First-principles data

When rock-salt MgO with 2 B for Mg and 2 N for O in 16 formula units (lowest arrangement found, stress-free, space group Cc, pseudocubic axes a ≤ b ≤ c) is calculated with LDA (remark: the same calculation in r2SCAN+rVV10 missed its lab check; the rock-salt cell is probably only metastable), the wavenumber of the soft transverse optical phonon polarised along a is 388 cm⁻¹, the frequency of the soft mode polarized along b is 418 cm⁻¹, the soft-mode frequency (E ∥ c) is 189 cm⁻¹, the soft-mode share of the a-axis lattice permittivity is 0.18, the fraction of the b-axis ionic permittivity due to the soft mode is 0.15 and the fractional soft-mode contribution to ε_ion along c is 0.18.